First-principles data

Compound & Case & Functional & Remark & Length of the O-H bond, charge 0 [angstrom] & O-H stretch harmonic vibrational frequency in the 0 charge state [cm-1] & Anharmonic O-H stretch LVM frequency, charge state 0 [cm-1] & O-D stretch frequency in the harmonic approximation, charge state 0 [cm-1] & ν$_{anh}$(O-D), charge 0 [cm-1] \\
\hline
N on O's site with added H near the interface of amorphous Al2O3 on β-Ga2O3(-201) & distance into β-Ga$_{2}$O$_{3}$ from interface 1: 5.9 Å & r2SCAN & one site in one model; its depth differs with its charge; this method missed its lab check & 0.989 & 3232 & 2911 & 2353 & 2185 \\